Simulation summary

At the HSE06 level, Na2GeTeO6 (space group P-31c, #163) (temperature: 300) shows a lattice thermal conductivity along the most conductive direction at 300 K from the Boltzmann transport equation with HSE06 of 10.72 W/mK, a directionally averaged lattice thermal conductivity κ_L of the isotopically pure crystal at 300 K from the HSE06 phonon BTE of 8.25 W/mK, a 4-phonon scattering normalised by total scattering for heat-transporting modes at 300 K (phonon Boltzmann equation, HSE06 hybrid DFT) of 6.7 %, a phonon mean free path at 50% cumulative lattice thermal conductivity at 300 K (BTE, HSE06) of 35.9 nm, a κ_L along a at 300 K (HSE06, BTE) of 10.72 W/mK and a lattice thermal conductivity along the b axis at 300 K from the Boltzmann transport equation with HSE06 of 10.72 W/mK.